| Crystal | Symmetry | Functional | net magnetization [Bohr magnetons per atom] |
|---|---|---|---|
| mercury beryllium sulfide Hg3BeS4 | No. 121 | r²SCAN | 0.00 |
| Ba2LaAgTi4O12 | No. 139 | HSE | 0.00 |
| Tl2PdAs2Se5 | C2/c | r²SCAN+rVV10 | 0.00 |
| beta-magnesium hydride | No. 205 | r²SCAN | 0.00 |
| InSbTe3 | No. 11 | r²SCAN+rVV10 | 0.00 |
| manganese technetium oxide MnTcO3 | No. 62 | r²SCAN+U | 0.00 |
| scheelite-type lutetium orthovanadate | No. 88 | r²SCAN+U | 0.00 |
| intermetallic Pd3Bi2 | No. 187 | LDA | 0.00 |